Computed values

* H-covered Si(001)-2×1 with unrebonded SB steps, reaction Si2H6(g) + H* → Si2H5* + H2(g) (exchange with a surface group; the molecule's Si atom gives one of its own H atoms to the leaving group, and takes the surface's) at a surface Si atom at a step's edge, 4.73 nm² cell: RPBE//r2SCAN+rVV10 (remark: not checked against measurements) activation energy with respect to the adsorbed reactant 2.04 eV, energy of the transition state above the separated reactants 2.27 eV, reverse reaction barrier relative to the adsorbed product state 1.89 eV, energetic span of the reaction path, desorption included (largest rise from any state to a later one) 2.27 eV
* methylated amorphous SiO2 (a model of SiOCH), with 2.8 Si-CH3 and 1.4 OH per nm², reaction Ru(cymene)(chd) → Ru(cymene)* + chd (Ru(cymene)(chd) = (1,3-cyclohexadiene)(p-cymene)ruthenium), 1.45 nm² cell: optB88-vdW//r2SCAN+rVV10 (remark: r2SCAN+rVV10 missed its lab check on barriers; a higher saddle may lie on the way; a lower path may exist; one patch of a glass that a learned potential made; the slab may have a lower form) energy barrier with respect to the adsorbed state 3.45 eV, saddle-point energy relative to the isolated reactants 2.22 eV